- SrCaPBr (P4/mmm), (110) surface, 9.2 Å film: GGA-PBEsol electron affinity 2.8 eV
- LiBC5 (010) surface (Amm2, no. 38), d_slab = 7.6 Å: RPBE electron affinity 4.5 eV
- Ta2O5 (010) surface (Cmmm, no. 65), d_slab = 6.5 Å: HSE06@PBE electron affinity 3.0 eV [experimental value: Ta2O5 (phase not stated): electron affinity = 3.3 eV]
- rock-salt SrS (Fm-3m), (001) surface, 12.0 Å film: GGA-PBEsol electron affinity 2.2 eV
- LiSbO3 (11-20) surface (R-3, no. 148), d_slab = 7.8 Å: HSE06 hybrid DFT electron affinity 4.7 eV
- AsPS3 (P21/c, no. 14), two-dimensional (2D) nanosheet, number of layers: 1: r²SCAN+D4 electron affinity 3.7 eV
- ordered Sn0.5Ge0.5O2 (100) surface (Pmn21, no. 31), d_slab = 4.6 Å: GGA-PBE electron affinity 6.7 eV
- PbSe (Cmcm), sheet, 3 layers: HSE06@PBE electron affinity 3.3 eV [experimental value: PbSe (Fm-3m): electron affinity = 4.2 eV]
- InAlN2 (I-42d), (110) surface, 10.1 Å film: GGA-PBE electron affinity 4.3 eV
- AlB2P2Sb (P3m1), (11-20) surface, 7.2 Å film: PBE+D3(BJ) electron affinity 4.6 eV
- AlBN2, (11-20) film, about 7 Å thick, with As for the outermost N: PBE+D3(BJ) electron affinity 3.8 eV
- monoclinic ZrO2 (P21/c), (001) surface, 5.2 Å film: HSE06@PBE electron affinity 2.4 eV [experimental value: ZrO2 (phase not stated): electron affinity = 2.07 eV]
- CdCl2 (R-3m, no. 166), two-dimensional (2D) nanosheet, 3-layer-thick film: r²SCAN+D4 electron affinity 4.0 eV
- 4H-ZnS (P63mc), (11-20) surface, 5.7 Å film: HSE06@PBE electron affinity 3.1 eV [experimental value: ZnS (cubic, F-43m): electron affinity = 3.9 eV (298 K)]
- HfSiC2 (P3m1), (11-20) surface, 8.2 Å film: HSE06@PBE electron affinity 2.9 eV
- In2CdSe4 (101) surface (I-42m, no. 121), d_slab = 5.3 Å: optB86b-vdW electron affinity 4.7 eV
- BP, (110) film, about 10 Å thick: r2SCAN meta-GGA electron affinity 5.0 eV
- t-HfO2 (100) surface, d_slab = 5.4 Å: DFT-LDA electron affinity 2.7 eV [experimental value: HfO2 (phase not stated): electron affinity = 2.7 eV]
- CdMg2O3 (010) surface (Immm, no. 71), d_slab = 4.4 Å: GGA-PBE electron affinity 3.2 eV
- ZrSSe (P3m1, no. 156), two-dimensional (2D) nanosheet, 2-layer-thick film: PBE+D3(BJ) (remark: doubtful) electron affinity 5.3 eV
- CuPt-ordered InGaSb2 (R3m), (11-20) surface, 8.9 Å film: DFT-LDA electron affinity 4.2 eV
- Ga3AlAs4 (P3m1), (11-20) surface, 10.0 Å film: rev-vdW-DF2 electron affinity 4.1 eV
- As3SbSe3Te3, two-dimensional (2D) nanosheet: HSE06 hybrid DFT (remark: doubtful) electron affinity 4.6 eV
- diamond (C), (111) facet, H-passivated thin film, t = 16.4 Å: HSE06 hybrid DFT electron affinity 0.9 eV
- HfSiO4 (Cmmm), (010) surface, 16.4 Å film: GGA-PBE electron affinity 5.6 eV
- 2H-WSSe (P63mc, no. 186), two-dimensional (2D) nanosheet, number of layers: 1: rev-vdW-DF2 (remark: doubtful) electron affinity 3.5 eV
- Nb2HfO6 (P42/mnm), (001) surface, 4.5 Å film: HSE06 hybrid DFT electron affinity 2.6 eV
- SnO (Pmn21), sheet, 1 layer: HSE06 hybrid DFT electron affinity 2.6 eV [experimental value: SnO (P4/nmm): electron affinity = 3.8 eV (printed film about 4 nm thick, UPS)]
- ordered W0.5Mo0.5S2 (Pm, no. 6), two-dimensional (2D) nanosheet, 2-layer-thick film: HSE06@PBE (remark: doubtful) electron affinity 3.8 eV
- Al2NP (11-20) surface (P3m1, no. 156), d_slab = 10.5 Å: GGA-PBE electron affinity 4.1 eV
- ordered In0.5Ga0.5Se (P-3m1, no. 164), two-dimensional (2D) nanosheet, 3-layer-thick film: HSE06@PBE (remark: doubtful) electron affinity 4.4 eV
- chalcopyrite GaCuS2 (110) surface (I-42d, no. 122), d_slab = 5.6 Å: GGA-PBEsol electron affinity 4.7 eV